Computed values

| compound | space group | case | method | λep | mean free path of electrons at 300 K [nm] |
|---|---|---|---|---|---|
| HfNi₄Cu intermetallic | F-43m | fixed TaNi₄Cu cell | DFT-PBEsol | 0.168 | 8.959 |